We ran r2SCAN meta-GGA on WAs₂ (tungsten diarsenide) (C2/m) (+0.5% biaxial strain parallel to (001)) and found that its distance from arsenic to the furthest atom in its first coordination sphere is 2.975 Å and its lattice strain perpendicular to the (001) planes is -0.314 %.

We ran r2SCAN meta-GGA on Al₃AsSb₂ (Imm2) (at a pressure of 1.5 GPa) and found that its distance from arsenic to the furthest atom in its first coordination sphere is 2.495 Å and its dilatation ΔV/V is -2.293 %.

We ran r2SCAN meta-GGA on In5As3SO2 (Pmm2) (+1.6% uniaxial strain along [100]) and found that its distance from arsenic to the furthest atom in its first coordination sphere is 2.659 Å and its strain averaged over the two transverse directions is -0.516 %.

When MoAs₂ (molybdenum diarsenide) (C2/m) (+1.6% biaxial strain parallel to (001)) is calculated with r2SCAN meta-GGA, the distance from arsenic to the furthest atom in its first coordination sphere is 2.987 Å and the lattice strain perpendicular to the (001) planes is -0.974 %.

We ran HSE06 hybrid DFT on BAlAs₂ (Pmm2) (-3% biaxial strain parallel to (001)) and found that its distance from arsenic to the furthest atom in its first coordination sphere is 2.397 Å and its lattice strain perpendicular to the (001) planes is 2.265 %.

We ran HSE06 hybrid DFT on GaAl₃Sb₃As (Pmm2) (+0.75% biaxial strain parallel to (100)) and found that its distance from arsenic to the furthest atom in its first coordination sphere is 2.543 Å and its lattice strain perpendicular to the (100) planes is -0.420 %.

When Cu₃AsTe₂Se₂ (C2) (ε_[001] = +1%, uniaxial) is calculated with r2SCAN meta-GGA, the distance from arsenic to the furthest atom in its first coordination sphere is 2.670 Å and the strain averaged over the two transverse directions is -0.383 %.

When NbAs2 (C2/m) (-1.5% biaxial strain in the (100) plane) is calculated with r2SCAN meta-GGA, the distance from arsenic to the furthest atom in its first coordination sphere is 3.081 Å and the lattice strain perpendicular to the (100) planes is 0.843 %.

When InGa₂AlN₂As₂ (Pm) (at a pressure of 6 GPa) is calculated with r2SCAN meta-GGA, the distance from arsenic to the furthest atom in its first coordination sphere is 2.488 Å and the dilatation ΔV/V is -5.083 %.

When In₃AlAs₃Sb (Pmm2) (at a pressure of 1 GPa) is calculated with HSE06 hybrid DFT, the distance from arsenic to the furthest atom in its first coordination sphere is 2.658 Å and the dilatation ΔV/V is -1.667 %.

When Ga3AlPAs3 (Pmm2) (-0.75% uniaxial strain along [010]) is calculated with r2SCAN meta-GGA, the distance from arsenic to the furthest atom in its first coordination sphere is 2.446 Å and the strain averaged over the two transverse directions is 0.169 %.

When BaWAs₃ (C2/m) (at a pressure of 1.5 GPa) is calculated with r2SCAN meta-GGA, the distance from arsenic to the furthest atom in its first coordination sphere is 2.558 Å and the dilatation ΔV/V is -3.293 %.

We ran r2SCAN meta-GGA on Ga₃AlNAs₃ (Pm) (-0.5% biaxial strain parallel to (001)) and found that its distance from arsenic to the furthest atom in its first coordination sphere is 2.562 Å and its lattice strain perpendicular to the (001) planes is 0.286 %.

We ran r2SCAN meta-GGA on InAl₃PAs₃ (Pmm2) (ε_[010] = -2%, uniaxial) and found that its distance from arsenic to the furthest atom in its first coordination sphere is 2.601 Å and its strain averaged over the two transverse directions is 0.505 %.

We ran r2SCAN meta-GGA on GaAlAsSb (Pmm2) and found that its distance from arsenic to the furthest atom in its first coordination sphere is 2.510 Å.

We ran r2SCAN meta-GGA on InGa6As5Sb2 (Imm2) and found that its distance from arsenic to the furthest atom in its first coordination sphere is 2.619 Å.